First-principles data

[HSE06] (100)-oriented ZrNbSb surface (space group #62), 7.3 Å film (remark: doubtful: it includes the strain energy of another functional's geometry): surface energy per unit area = 2.26 J/m²
[r²SCAN+D3(BJ)] chalcopyrite AIS (space group #122), Si-on-In substitution (Si_In), 1 in 8: theoretical largest energy gap near the Fermi level = 0.990 eV, theoretical gap between the highest occupied and lowest unoccupied levels = 0.000 eV; vs experiment: undoped AgInS2 (chalcopyrite, I-42d): band gap 1.9 eV (298 K, low-temperature form)